DFT results

Within DD-PBE0 on HSE06 geometries, a tin–vacancy defect pair (Sn(Zn)–V(Zn)) in ZnO (charge +2, spin 1, about Cs symmetry, nucleus: Zn with 4 O at 1.97 to 1.98 Å, 3.55 Å from the atom with the most spin, mean of 2 alike) is found to have a quadrupole coupling constant of ⁶⁷Zn of -1.76 MHz and a Voronoi atomic spin population ρ of -0.001 electrons.